First-principles data

ordered PdSe₀.₂₅S₁.₇₅ (R3) was studied in DFT-r2SCAN (remark: doubtful: it includes the strain energy of another functional's geometry), where its energy of mixing ΔE_mix (reference states: PdSe₂ and PdS₂, both in space group Pa3̄) equals 8.551 meV atom⁻¹.